Calculated properties

Pt2NiAg in R-3m by DFT-r2SCAN → formation energy per atom -0.08 eV per atom
cubic intermetallic MgRh2 in Fd-3m, Ba substitutional on Mg, 1/8 substitution by DFT-r2SCAN → a-axis lattice constant 7.334 Å, mean distance between the dopant and its 16 nearest neighbours 3.194 Å, volume change per atom 4.079 %
tetragonal intermetallic Sc5Ag4Zn(110) surface in P4/mmm, 4.8 Å thick by DFT-r2SCAN → average nearest-neighbour interatomic distance 2.782 Å, z_max − z_min of the slab's atomic positions 2.428 Å, shortest interatomic distance 2.768 Å
cubic NpAs (neptunium monoarsenide) in Fm-3m, (001) surface plane, 14.3 Å thick by DFT-r2SCAN (remark: doubtful: the cell isn't fully relaxed) → E_vac − EF 3.62 eV
trigonal strontium ruthenium iron oxide Sr3RuFe2O9 in P-3m1, Ir substitutional on Fe, 1/6 substitution by DFT-HSE06 → total magnetization of the cell 34 μ_B, max. atomic spin moment ms 4.035 μ_B
orthorhombic AgAlTeSe in I2_12_12_1 by DFT-HSE06 → ΘD (elastic) 206.7 K
tetragonal intermetallic LaRhPdGa2(100) surface in P4/nmm, 8.7 Å thick by PET-OMat-S (machine-learned potential) → surface energy per unit area 1.09 J m⁻²
trigonal intermetallic Ti3Cu4Al2 in P-3m1, Cd substitutional on Al, 1/8 substitution by BEEF-vdW → mean density of states in a window of roughly ±0.4 eV centred on EF 0.599 states/eV per atom, spin polarization around the Fermi energy 14.59 %, total magnetization of the cell 6.077 μ_B, max. atomic spin moment ms 0.658 μ_B
monoclinic CuIn2Se3Cl(010) surface in Cm, 4.1 Å thick by DFT (LDA) (remark: doubtful: it includes the strain energy of another functional's geometry) → surface energy per unit area 0.45 J m⁻²
HfNbMnCo in F-43m, neutral Hf-on-Mn antisite, 32-atom cell by DFT-r2SCAN → mean density of states in a window of roughly ±0.4 eV centred on EF 0.612 states/eV per atom, spin polarization around the Fermi energy 29.53 %, total magnetization of the cell 8.295 μ_B, max. atomic spin moment ms 1.362 μ_B
monoclinic calcium magnesium carbide Ca3MgC6 in Pm by PET-MAD-S 1.6 (machine-learned potential) → volume 15.8 Å^3/atom
Ta3Nb4N7 in P3m1 by DFT-PBEsol → B0 348 GPa
tetragonal Cs2GeF2Cl4(100) surface in I4/mmm, 3.5 Å thick by r2SCAN+SOC (remark: doubtful: it includes the strain energy of another functional's geometry) → surface energy per unit area 0.15 J m⁻²
orthorhombic SrSiO3 (strontium metasilicate) in Pna2_1, (010) surface plane, 5.6 Å thick by r2SCAN+D3(BJ)-ATM → EA 1.07 eV
tetragonal Ga4N2AsSb in P-4m2, Te substitutional on Sb, 1/4 substitution by mBEEF (remark: doubtful: it includes the strain energy of another functional's geometry) → substitutional energy -0.17 eV
monoclinic Sn2BiSbSe5 in Cm by PET-OMAD-S+D3(BJ) (machine-learned potential) → GH 16.87 GPa, Hill-averaged Young's modulus 44.87 GPa, ν (Hill average) 0.330, vL (polycrystal) 3.148 km/s, polycrystalline transverse sound velocity 1.585 km/s, ΘD (elastic) 177.6 K
orthorhombic intermetallic Hf4Ir3Cu in Pmm2, Ni substitutional on Cu, 1/4 substitution by DFT-r2SCAN → a-axis lattice constant 3.164 Å, cell length b 4.385 Å, c 10.16 Å, mean distance between the dopant and its 11 nearest neighbours 2.830 Å, volume change per atom -0.326 %
monoclinic ordered AuRhGeSe3.5S0.5 in Cm by DFT-HSE06 → average distance from S to its 4 nearest neighbors 2.396 Å, average distance from Se to its 4 nearest neighbors 2.533 Å
trigonal potassium zirconium niobium oxide K3ZrNb2O9 in P-3m1, neutral K vacancy (site 1 of 2), calculated in a cell of 30 atoms by HISS → mean density of states in a window of roughly ±0.4 eV centred on EF 0.389 states/eV per atom
hexagonal tantalum cobalt silicide TaCo6Si6(10-11) surface in P6/mmm, 10.9 Å thick by DFT-r2SCAN → surface energy per unit area 2.30 J m⁻²
tetragonal intermetallic WIr5Al4 in P4/mmm by DFT-HSE06 (remark: doubtful: it includes the strain energy of another functional's geometry) → formation energy per atom -0.98 eV per atom
In3SbS6 in P21/m, (010) surface, 5.8 Å film by DFT-PBEsol → EA 4.98 eV
tetragonal ordered GaP0.25As0.5Sb0.25 in P-4m2, S substitutional on As, 1/8 substitution by DFT-PBEsol (remark: doubtful) → substitutional energy 0.15 eV
orthorhombic ruthenium chromium phosphide RuCrP2(110) surface in Pmc2_1, 8.1 Å thick by DFT-HSE06 → mean density of states in a window of roughly ±0.2 eV centred on EF 0.113 states/eV per atom, spin polarization around the Fermi energy 15.19 %, max. atomic spin moment ms 3.239 μ_B
tetragonal intermetallic V4CrMn(110) surface in P4/mmm, 4.1 Å thick by DFT-PBEsol → surface energy per unit area 3.14 J m⁻²
cubic ordered V3As0.5P0.5 in Pm-3 by DFT-PBEsol → mean density of states in a window of roughly ±0.4 eV centred on EF 0.784 states/eV per atom, ΔH_mix relative to V3P (Pm-3n) and V3As (Pm-3n) 7.408 meV atom⁻¹
Mo3ZrS6Te2 in Imm2 by DFT-r2SCAN (remark: doubtful: it includes the strain energy of another functional's geometry) → formation energy per atom -0.91 eV per atom
tetragonal scandium zirconium phosphide ScZrP2 in P4/mmm, As substitutional on P (next to 2 Sc and 4 Zr), 1/16 substitution by DFT-PBEsol → substitutional energy 0.49 eV
hexagonal intermetallic Ag3Cu(11-20) surface in P-6m2, 4.2 Å thick by HSEsol → mean density of states in a window of roughly ±0.2 eV centred on EF 0.239 states/eV per atom
ZrPdNiSn in F-43m, Hf substituting for Zr, 1 in 8 by DFT-PBEsol → substitutional energy 0.11 eV
Ca5Bi3O12 in P-62m, neutral Ca vacancy (7-fold site), 40-atom cell by DFT-r2SCAN → mean density of states in a window of roughly ±0.4 eV centred on EF 0.003 states/eV per atom
orthorhombic chromium gallium carbide Cr3GaC(110) surface in Cmcm, 10.9 Å thick by DFT-PBEsol → spin polarization around the Fermi energy 12.06 %